DFT results

Q: What does r2SCAN with semicore states give for an O atom (bonded to 2 In and 2 Zn at 2.05 to 2.21 Å) in amorphous InGaZnO4 with a low mass density of 4.75 g cm⁻³ (quenched sample no. 4, free of defects) (remark: such values missed their lab check; a learned potential made the glass)?
A: The quadrupole coupling C_Q of ¹⁷O is 2.38 MHz.

Task: estimate the LAK on r2SCAN geometries result for an O atom (bonded to 1 Ga and 3 Zn at 1.89 to 2.03 Å) in amorphous In-Ga-Zn oxide (In:Ga:Zn = 4:2:3) (defect-free, quenched sample 2) (remark: such values missed their lab check; a learned potential made the glass).
Answer: quadrupole coupling C_Q of ¹⁷O -1.77 MHz